Simulation summary

Crystal & System & Method & Remark & Mean bond length around Zr [angstrom] \\
\hline
Be-doped m-ZrO2 (P21/c), 3.12 cat% Be, with 1.56% compensating O vacancies & in-plane cell vectors of the polar phase's (111) plane scaled by 0% biaxial strain, own orientation of lowest energy, one special quasi-random Zr31BeO63 cell & r²SCAN+rVV10 & the monoclinic phase is strongly distorted & 2.131 \\